DFT results

(0001)-oriented β-Si$_3$N$_4$ with surface concentrations of 6.0 × 10¹⁴ NH$_2$/cm² and 6.0 × 10¹⁴ NH/cm², Hf atom (in C4H14HfN3; bonded to 3 N, and to 2 N of the surface) of the adsorbed product of the step N-Hf(NMe2)3* + NH3 → N-Hf(NH2)(NMe2)2* + HNMe2 (earlier: Hf(NMe2)4 binds at N-H and loses NMe2 as HNMe2), coverage 0.67 per nm²
functional: r2SCAN+rVV10
remark: the product may have lower forms
shortest bond length Hf-N: 2.05 Å
longest bond length Hf-N: 2.11 Å
shortest bond length Hf-N (to the surface): 2.12 Å
longest bond length Hf-N (to the surface): 2.55 Å
height above the adsorbate-free surface's top heavy atom: 1.5 Å